Simulation summary

- HfZn5 (Cmmm): r2SCAN-L formation energy per atom -0.11 eV/atom
- Hf2GaO (P63/mmc): PBEsol formation energy per atom -1.38 eV/atom